| Compound | Symmetry | Case | Functional | Remark | Result |
|---|---|---|---|---|---|
| PbTe | - | (11$\bar{2}$0) thin film, ≈11 Å thick, Pb → Hg substitution at the outermost Pb sites | hybrid DFT (HSE06) | - | calculated band gap 0.67 eV |
| HfSe$_{3}$ | P2$_{1}$/m | Na$_\text{Hf}$ center, Na doping level: 25% | rVV10 | - | near-Fermi-level density of states (DOS, window half-width ≈ 0.4 eV) 0.276 states/eV per atom |
| TiMnGaC | P-6m2 | neutral Mn vacancy, 32-atom cell, from the pure elements | r2SCAN+rVV10 | doubtful: it includes the strain energy of another functional's geometry | defect formation enthalpy ΔH$_{f}$ 2.68 eV |
| UGeTe | I4/mmm | neutral U vacancy, 30-atom cell, from the pure elements | PET-OMat-S (machine-learned potential) | - | defect formation enthalpy ΔH$_{f}$ 2.24 eV |
| SrGaBi | Pnma | Ga$_\text{Bi}^{×}$ center, vs. pure elements, 24 atoms/cell | PET-OMat-S (machine-learned potential) | - | defect formation enthalpy ΔH$_{f}$ 1.07 eV |
| RhSbS$_{3}$ | P2$_{1}$/m | freestanding sheet, number of layers: 2 | r2SCAN+D3(BJ) | - | electron affinity (EA) 4.81 eV |
| AgMnSe$_{2}$ | P$\bar{3}$m1 | (11$\bar{2}$0)-oriented surface, thickness t = 5.6 Å | DFT (PBEsol) | - | near-Fermi-level density of states (DOS, window half-width ≈ 0.2 eV) 0.477 states/eV per atom; spin polarization P close to the Fermi level 85.35 %; largest atomic spin magnetic moment 3.829 μB |
| ZrSn$_{3}$S$_{8}$ | P$\bar{3}$m1 | P$_\text{S}$ center (site 4 of 4), substitution level 1/24 | Hartree-Fock | - | cell spin magnetic moment 1 μB; largest atomic spin magnetic moment 0.389 μB |
| Pd$_{2}$PtZn$_{2}$O$_{8}$ | C2/m | - | MACE-MPA-0 (machine-learned potential) | - | bulk modulus B$_{0}$ 119 GPa |
| KLaSiS$_{4}$ | P2$_{1}$ | K$_\text{La}^{×}$ center, supercell size: 28 atoms | DFT (PBEsol) | doubtful: the moment doesn't fit the electron count, so bands are partly filled on this k-mesh | cell spin magnetic moment 1.33 μB; largest atomic spin magnetic moment 0.084 μB |
| MnPd4 | I4/m | (001) surface, 3.9 Å film | DFT (PBEsol) | not the ground state | average nearest-neighbor distance ⟨d$_{NN}$⟩ 2.602 angstrom; distance between the top and bottom atomic planes of the slab 1.916 angstrom; shortest interatomic distance d$_{min}$ 2.602 angstrom |
| Na$_{2}$PbGeCl$_{6}$ | R3 | - | hybrid DFT (HSE06) | - | formation energy per atom -1.36 eV per atom |
| AgCu$_{5}$ | Amm2 | - | AM05 | doubtful: it includes the strain energy of another functional's geometry | formation energy per atom 0.09 eV per atom |
| Ta$_{4}$AuSiC$_{2}$ | P$\bar{6}$m2 | (11$\bar{2}$0)-oriented surface, thickness t = 4.8 Å | DFT (r2SCAN) | - | vacuum work function 4.15 eV |
| BaY$_{3}$Ru | P6$_{3}$/mmc | Va$_\text{Ba}^{×}$ center, vs. pure elements, 30 atoms/cell | hybrid DFT (HSE06) | doubtful: it includes the strain energy of another functional's geometry | defect formation enthalpy ΔH$_{f}$ 1.44 eV |
| Nb$_{2}$Ir$_{2}$In | P4/mbm | (101)-oriented surface, thickness t = 9.6 Å | DFT (r2SCAN) | - | near-Fermi-level density of states (DOS, window half-width ≈ 0.2 eV) 0.670 states/eV per atom |